A C atom (in C9H23Al2O2; bonded to 3 H and C; one of 4 alike) of the adsorbed product of the step O-SiMe3* + [AlMe2(OiPr)]2 → O-Al2Me3(OiPr)2* + SiMe4 (earlier: SiMe3(NMe2) binds at O-H and loses NMe2 as HNMe2) on α-cristobalite SiO2(101) surface with 4.9 single silanol groups per nm² (coverage = 0.61/nm2) was studied in r2SCAN on r2SCAN+rVV10 geometries (remark: the product may have lower forms), where its Bader effective charge of carbon in the ground state equals 0.01 e, its Bader charge of C with the core hole (hole charge included) equals -1.11 e, its extra electrons in the adsorbate's Bader volumes with the core hole relative to the ground state (overestimate of charge transfer) equals 0.05 and its initial-state ΔBE(C 1s) range across like atoms (max − min) equals 0.12 eV.